Computed values

r²SCAN+rVV10 gives a free-standing (0001) film of 6 cation layers cut from hexagonal (P-3m1) La2O3 (1 scandium in place of lanthanum per 53 Å² cell, outermost cation layer, clean surfaces, 2×2, Miller indices from a 3.9×3.9×6.1 Å cell) (remark: not checked against measurements; includes a lasting rearrangement of the host) an average effective coordination number of Sc of 3.9, an average length of the bonds formed by scandium of 1.974 Å, an average Bader charge of Sc of 1.97 e and a mean per-bond change in bond vector at large distances from the dopants of 0.04 Å.